Computed values

## Pd2Si (P-62m), Be migration by the vacancy mechanism, on Pd's site, paired with a vacancy of Pd
optB86b-vdW on r2SCAN geometries results
remark: not checked against measurements
solute–vacancy binding enthalpy at 0 K (positive when the pair is bound): 0.13 eV

## zinc-blende gallium phosphide, Si$_\text{P}$, total spin moment of 1 μB in the 0 charge state and 0 μB in the -1 charge state
HSE06 hybrid DFT results
remark: from an extrapolated curve; such values missed their lab check
reorganization energy in charge state 0, from the optimized geometry of charge state -1: 0.10 eV
Huang–Rhys factor S for relaxation in charge state 0 from the geometry of charge state -1: 4.8

## gaseous BCl3(PMe3), name: trichloro(trimethylphosphine)boron
G0W0@ωB97X-D3(BJ)//ωB97X-D3(BJ) results
binding energy of occupied level 1 counted down from the HOMO, degenerate levels counted once: 10.0 eV
binding energy of occupied level 2 counted down from the HOMO, degenerate levels counted once: 10.3 eV
binding energy of occupied level 3 counted down from the HOMO, degenerate levels counted once: 10.7 eV
binding energy of occupied level 4 counted down from the HOMO, degenerate levels counted once: 11.4 eV
binding energy of occupied level 5 counted down from the HOMO, degenerate levels counted once: 13.1 eV
binding energy of occupied level 6 counted down from the HOMO, degenerate levels counted once: 13.3 eV

## GaN(10$\bar{1}$0) with 1 ML of NH$_2$ on Ga and 1 ML of H on N (1 ML = one per top-layer atom of that element), C atom (in CH5GaN; bonded to 3 H and Ga) of the adsorbed product of the step N-GaMe2* + NH3 → N-GaMe(NH2)* + CH4 (earlier: GaMe3 binds at N-H and loses Me as CH4), surface coverage 1.01 nm⁻²
r2SCAN+rVV10 results
remark: the product may have lower forms
d(C–H): 1.09 Å
d(C–Ga): 1.98 Å
z coordinate relative to the highest non-hydrogen atom of the slab without adsorbate: 1.4 Å

## In-Ga-Zn oxide (amorphous, 2:3:1 metal atomic ratio), O atom (bonded to 1 In and 2 Ga at 1.84 to 2.20 Å), defect-free quenched configuration #7
LAK on r2SCAN geometries results
remark: such values missed their lab check; a learned potential made the glass
¹⁷O NMR quadrupolar coupling parameter C_Q: 4.28 MHz

## N vacancy close to the GaN(1$\bar{1}$00)/SiO$_2$ interface, 0.5 Å deep in GaN, measured from interface 1
HSE06 hybrid DFT results
remark: one site in one model; a metastable level; the defect moves or rebonds away from this site; includes a wider rearrangement of the stack; this method missed its lab check
defect transition level (+3/+2) above E$_V$ of GaN: 2.08 eV

## H-covered Si(111) with one adatom bound to each topmost Si, etch step (*Si)3Si(OCH3) + HCl(g) → (*Si)2SiCl(OCH3) + *SiH (HCl breaking the Si-Si back bond), cell area 1.15 nm²
transition-state theory on HSE06-D3(BJ)//r2SCAN+rVV10 with a CCSD(T) cluster correction results
remark: r2SCAN+rVV10 missed its lab check on barriers
log10 of the reaction rate per free site in s⁻¹ from the gas phase at 1 Torr and 25 °C: -27.1
log10 of the reaction rate per free site in s⁻¹ from the gas phase at 1 Torr and 250 °C: -14.2
log10 of the reaction rate per free site in s⁻¹ from the gas phase at 1 Torr and 600 °C: -7.2
log10 of the rate constant in s⁻¹ for reaction from the adsorbed state at 25 °C: -21.7
log10 of the rate constant in s⁻¹ for reaction from the adsorbed state at 250 °C: -7.0
log10 of the rate constant in s⁻¹ for reaction from the adsorbed state at 600 °C: 0.8

## Ga3AlP4 (P-43m), As on Ga's site, an ordered alloy
DD-RSH-CAM results
d$_{NN}$(As–P) at q = +2: 2.34 Å
Δr(As) from the lattice site, q = +2: 0.01 Å
d$_{NN}$(As–P) at q = +1: 2.41 Å
Δr(As) from the lattice site, q = +1: 0.00 Å
d$_{NN}$(As–P) at q = 0: 2.47 Å
Δr(As) from the lattice site, q = 0: 0.01 Å

## amorphous In-Ga-Zn oxide (In:Ga:Zn = 1:4:1), O atom (bonded to 1 In and 3 Ga; 3.75 Å from the defect) at interstitial H (charge -1; as a hydroxyl; nearest metals Ga at 2.4 Å, Ga at 2.7 Å, In at 2.8 Å, In at 3.0 Å and Ga at 3.1 Å)
r2SCAN meta-GGA results
remark: such values missed their lab check; a learned potential made the glass; metals trap two of the electrons, and in HSE06 such forms are almost never as stable as charge +1
¹⁷O NMR quadrupolar coupling parameter C_Q: 3.44 MHz
asymmetry parameter η of the electric field gradient tensor: 0.77

## the reaction CH3CH2OH* → CH3CHOH* + H* on Ru(0001) precovered with 4.9 C2H5 per nm², 1.02 nm² cell
harmonic transition-state theory on rev-vdW-DF2 results
remark: this method missed its lab check on clean surfaces' barriers; the layer has a lower arrangement that the search missed; the barrier may be too high, as the path starts above the reactants' lowest state; the search may have missed a lower arrangement of the layer
log10 of the forward rate constant in s⁻¹ at 200 °C: 1.9
log10 of the forward rate constant in s⁻¹ at 300 °C: 3.7
log10 of the forward rate constant in s⁻¹ at 400 °C: 5.1
log10(k$_{rev}$/s⁻¹) at 300 °C, per site at unit coverages: 6.2
common logarithm of the reaction probability per surface collision from the gas phase at 300 °C, layer blocking not included: -8.3

## bare InAs(110), etch step CF3I(g) → CF3 (on 1 In) + I (on 1 As) (CF3I breaking its C-I bond), 1.57 nm² cell
RPBE//r2SCAN+rVV10 results
remark: not checked against measurements
binding energy of the reactant on the surface before reaction (negative if bound): 0.02 eV
reaction energy relative to the separated reactants: 0.11 eV

## a 5-atom Ni cluster on W(110), with half a layer of O in threefold hollows (2×1), lowest form found, unreacted with the surface
r2SCAN+rVV10 results
remark: this method missed its lab check; a larger cell may hold a lower, longer shape; rests on an intact structure that is metastable against reacting with the surface; the flat form isn't level
−E$_{form}$ per atom of the adsorbed cluster, relative to isolated adatoms (positive = stable): 0.10 eV
binding energy of one atom to the rest of the adsorbed cluster, relative to an isolated adatom (positive if bound): 0.20 eV
excess energy per atom relative to the bulk metal: 0.86 eV
average binding energy per atom of the supported cluster, free-atom reference (positive = bound): 3.98 eV
ΔE of fission into supported clusters of size 3 and 2: -0.40 eV